DFT results

Within transition-state theory on RPBE with r2SCAN+rVV10's prefactor, a single tantalum adatom at an A-type step, with its square microfacet, on Re(0001) (remark: the same calculation in r2SCAN+rVV10 missed its lab check on barriers) is found to have a Γ_hop per path on the terrace at 25 °C of 7.5e+06 s⁻¹, a Γ_hop per path on the terrace at 100 °C of 9.2e+07 s⁻¹, a Γ_hop per path on the terrace at 250 °C of 1.6e+09 s⁻¹ and a Γ_hop per path on the terrace at 400 °C of 7.9e+09 s⁻¹.
Within transition-state theory on r2SCAN+rVV10, isolated Pd(ads) at step B (triangular microfacet) of Ir(111) (remark: this method missed its lab check on barriers; the program warned about an electronic state) is found to have a Γ_hop per path on the terrace at 25 °C of 4.6e+08 s⁻¹, a Γ_hop per path on the terrace at 100 °C of 2.4e+09 s⁻¹, a Γ_hop per path on the terrace at 250 °C of 1.6e+10 s⁻¹ and a Γ_hop per path on the terrace at 400 °C of 4.7e+10 s⁻¹.